Simulation summary

tetragonal La-In-Al compound LaIn5Al [P4/mmm]
functional: r²SCAN
first-neighbor distance r(In–Al): 2.90 Å
minimum In–In interatomic distance: 3.05 Å
first-neighbor distance r(La–In): 3.34 Å

monoclinic C11H9ClO4 [P2_1]
functional: r2SCAN+rVV10
first-neighbor distance r(C–H): 1.08 Å
first-neighbor distance r(C–O): 1.22 Å
minimum C–C interatomic distance: 1.35 Å
first-neighbor distance r(C–Cl): 1.73 Å

orthorhombic Sc-Co-Ni compound Sc6Co5Ni [Cmmm]
functional: r²SCAN
first-neighbor distance r(Sc–Co): 2.70 Å
first-neighbor distance r(Sc–Ni): 2.74 Å

La8Bi4SbTe3 [R-3m]
functional: r2SCAN+rVV10
first-neighbor distance r(La–Sb): 3.25 Å
first-neighbor distance r(La–Bi): 3.26 Å
first-neighbor distance r(La–Te): 3.29 Å

hexagonal GeSi2Ti3Zr3 [P-62m]
functional: r²SCAN
first-neighbor distance r(Ti–Ge): 2.57 Å
first-neighbor distance r(Ti–Si): 2.68 Å
first-neighbor distance r(Zr–Si): 2.83 Å

tetragonal LaYSe2 (lanthanum yttrium selenide) [P4/mmm]
functional: r2SCAN+rVV10
first-neighbor distance r(La–Se): 2.96 Å
first-neighbor distance r(Y–Se): 2.96 Å

tetragonal Mg-Ni-Ga compound Mg3Ni4Ga [I4/mmm]
functional: r²SCAN
first-neighbor distance r(Mg–Ni): 2.52 Å
first-neighbor distance r(Ni–Ga): 2.52 Å

Ta4Fe3Ru [P4/mmm]
functional: r²SCAN
first-neighbor distance r(Ta–Fe): 2.66 Å
first-neighbor distance r(Ta–Ru): 2.70 Å

monoclinic C8H9N3S [P2_1]
functional: r2SCAN+rVV10
first-neighbor distance r(H–N): 1.02 Å
first-neighbor distance r(C–H): 1.08 Å
first-neighbor distance r(C–N): 1.30 Å
minimum C–C interatomic distance: 1.39 Å
first-neighbor distance r(C–S): 1.74 Å

orthorhombic ordered Rb0.4Li0.6Cl [Immm]
functional: r²SCAN
first-neighbor distance r(Li–Cl): 2.39 Å
first-neighbor distance r(Rb–Cl): 3.33 Å

triclinic RbTiSe3 (rubidium titanium selenide) [P-1]
functional: r2SCAN+rVV10
first-neighbor distance r(Ti–Se): 2.39 Å
minimum Se–Se interatomic distance: 2.43 Å
first-neighbor distance r(Rb–Se): 3.46 Å

tetragonal Fe2Co5AlB2 (iron cobalt aluminum boride) [P4/mbm]
functional: r²SCAN
first-neighbor distance r(Co–B): 1.99 Å
first-neighbor distance r(Fe–B): 2.38 Å
first-neighbor distance r(Co–Al): 2.39 Å

trigonal Au2CMn4N [P-3m1]
functional: r²SCAN
first-neighbor distance r(Mn–C): 2.04 Å
first-neighbor distance r(Mn–N): 2.06 Å
first-neighbor distance r(Mn–Au): 2.79 Å

orthorhombic Mn-Ru-Ga compound Mn5Ru6Ga [Cmmm]
functional: r²SCAN
first-neighbor distance r(Mn–Ru): 2.57 Å
first-neighbor distance r(Ru–Ga): 2.60 Å

tetragonal B2BaC2 [P4/mbm]
functional: r²SCAN
first-neighbor distance r(B–C): 1.55 Å
first-neighbor distance r(Ba–C): 3.05 Å

CeMg2P2 [P-3m1]
functional: r²SCAN
first-neighbor distance r(Mg–P): 2.56 Å
first-neighbor distance r(Ce–P): 3.05 Å

TiIrP [Pnma]
functional: r²SCAN
first-neighbor distance r(Ir–P): 2.32 Å
first-neighbor distance r(Ti–P): 2.56 Å

orthorhombic PdSc6S4 (palladium scandium sulfide) [Cmcm]
functional: r²SCAN
first-neighbor distance r(Sc–S): 2.56 Å
first-neighbor distance r(Pd–Sc): 2.70 Å

hexagonal Sc-Ru-Pd-Ga compound Sc3RuPd2Ga3 [P-62m]
functional: r²SCAN
first-neighbor distance r(Ru–Ga): 2.61 Å
first-neighbor distance r(Pd–Ga): 2.68 Å
first-neighbor distance r(Sc–Pd): 2.80 Å

KPb2P5O15 [Pc]
functional: r²SCAN
first-neighbor distance r(P–O): 1.48 Å
first-neighbor distance r(Pb–O): 2.44 Å
first-neighbor distance r(K–O): 2.75 Å

orthorhombic Zr2InB2 (zirconium indium boride) [Cmmm]
functional: r²SCAN
minimum B–B interatomic distance: 1.71 Å
first-neighbor distance r(Zr–B): 2.44 Å
minimum In–In interatomic distance: 3.14 Å

PdCuGa4 [I4/mcm]
functional: r²SCAN
first-neighbor distance r(Pd–Cu): 2.57 Å
first-neighbor distance r(Pd–Ga): 2.62 Å

cubic Sc-Fe-Al compound ScFe4Al [F-43m]
functional: r²SCAN
minimum Fe–Fe interatomic distance: 2.44 Å
first-neighbor distance r(Fe–Al): 2.86 Å
first-neighbor distance r(Sc–Fe): 2.86 Å

monoclinic Sr2ZrIrO6 (strontium zirconium iridium oxide) [P2_1/c]
functional: r²SCAN
first-neighbor distance r(Ir–O): 2.00 Å
first-neighbor distance r(Zr–O): 2.07 Å
first-neighbor distance r(Sr–O): 2.58 Å

rhombohedral Pd-Cu-Sn compound Pd2CuSn4 [R-3m]
functional: r²SCAN
first-neighbor distance r(Pd–Cu): 2.60 Å
first-neighbor distance r(Pd–Sn): 2.69 Å
first-neighbor distance r(Cu–Sn): 2.78 Å

monoclinic AsBr4Li [C2/c]
functional: r2SCAN+rVV10
first-neighbor distance r(As–Br): 2.43 Å
first-neighbor distance r(Li–Br): 2.71 Å

tetragonal CaIrN (calcium iridium nitride) [P4_2/mmc]
functional: r²SCAN
first-neighbor distance r(Ir–N): 1.86 Å
first-neighbor distance r(Ca–N): 2.59 Å

tetragonal Ca4Bi2O (calcium bismuth oxide) [I4/mmm]
functional: r2SCAN+rVV10
first-neighbor distance r(Ca–O): 2.36 Å
first-neighbor distance r(Ca–Bi): 3.22 Å

monoclinic Nb2NiS5 (niobium nickel sulfide) [C2/m]
functional: r²SCAN
first-neighbor distance r(Ni–S): 2.19 Å
first-neighbor distance r(Nb–S): 2.45 Å

tetragonal V-Mn-Fe compound V4MnFe3 [P4/mmm]
functional: r²SCAN
first-neighbor distance r(V–Fe): 2.55 Å
first-neighbor distance r(V–Mn): 2.59 Å

orthorhombic Y-Mn-Al compound Y2Mn3Al9 [Cmcm]
functional: r²SCAN
first-neighbor distance r(Mn–Al): 2.58 Å
first-neighbor distance r(Y–Al): 3.04 Å

HfNi4Ga3 [P4/mmm]
functional: r²SCAN
first-neighbor distance r(Ni–Ga): 2.50 Å
first-neighbor distance r(Hf–Ni): 2.62 Å